Within RPBE at r2SCAN's lattice, a nearest-neighbor Sc_Si–Mg_Si pair in 4H-SiC [P6₃mc, no. 186] (4H polytype, charge -1, Cs symmetry) (remark: the ground state's spin is unsure) is found to have a mean distance from Mg to 4 C neighbours (for the defect's Mg) of 2.076 Å.